First-principles data

r2SCAN meta-GGA gives an O atom (bonded to 2 In and 2 Ga; 3.92 Å from the defect) at interstitial H (charge -1; as a hydroxyl; nearest metals Ga at 2.4 Å, In at 2.5 Å, In at 2.8 Å, In at 3.2 Å and Zn at 3.3 Å) in amorphous InGaZnO4 generated with a cooling rate of 3 K/ps (remark: not checked against measurements; a learned potential made the glass; it may ionize in a larger cell; metals trap two of the electrons, and in HSE06 such forms are almost never as stable as charge +1; includes a lasting rearrangement of the glass; without the cell's charged background, about 0.2 eV higher per unit of positive charge; with the core hole its sign may differ) an O 1s binding energy shift in the initial-state approximation, relative to the O mean in the pristine film of 0.09 eV and a ΔEB(O 1s, initial state) with respect to the same site in the defect-free cell of 0.33 eV.